DFT results

In8Ga2PNAs8 [C2]
functional: GGA-PBEsol
energy of mixing ΔE_mix (reference states: In₄GaPAs₄ and In₄GaNAs₄, both in space group Imm2): -9.166 meV atom⁻¹